Simulation summary

formula & symmetry & system & functional & remark & result & experimental value \\
\hline
ZrTaC2 & No. 166 & substitutional B on the C site (B_C), substitution level 1/14 & RPBE & doubtful: it includes the strain energy of another functional's geometry & energy of substitution 0.4 eV & - \\
Ag2CuSn & Pmn21 & - & MACE-MPA-0 (machine-learned potential) & - & formation energy per atom 0.0 eV atom⁻¹ & - \\
TaMoS4 & No. 12 & - & PBE+D3(BJ) & - & V/N 18 Å3/atom & - \\
AuGaTe2 & No. 156 & (11-20) surface, slab thickness = 8.8 Å & PBE+D3(BJ) & doubtful: it includes the strain energy of another functional's geometry & γ_surf 0.2 J/m^2 & - \\
Ag & No. 166 & (0001) surface, slab thickness = 7.0 Å & DFT (PBEsol) & - & mean NN distance 2.849 Å; separation of the film's two opposite outermost atomic planes 4.635 Å; minimum interatomic distance 2.849 Å & - \\
PtS2 & No. 164 & freestanding sheet, 2-layer slab & r2SCAN+rVV10 & - & electron affinity 4.8 eV & - \\
MgZn5O6 & No. 157 & - & MACE-MPA-0+D3(BJ) (machine-learned potential) & - & lowest optical phonon frequency at Γ (imaginary shown as negative) 97.39 cm-1 & - \\
Au4Ag & R-3m & - & MACE-MPA-0 (machine-learned potential) & - & K0 122 GPa & - \\
wurtzite HgTe & - & (10-10) surface, slab thickness = 8.0 Å & r2SCAN+D4 & - & VBM depth below vacuum 5.0 eV & HgTe (F-43m): ionisation energy = 5.5 eV (photoelectric threshold) \\
GeCSi6 & No. 146 & substitutional Ga on the Ge site (Ga_Ge), substitution level 1/4 & DFT (LDA) & - & electronic density of states near the Fermi level (within about 0.4 eV) 0.136 states/eV per atom & - \\
ordered InP0.5Sb0.5 & No. 156 & (11-20) surface, slab thickness = 4.4 Å & DFT (PBEsol) & - & VBM depth below vacuum 5.2 eV & - \\
FeB-type TiSi & - & - & DFT (PBEsol) & - & V/N 15 Å3/atom & - \\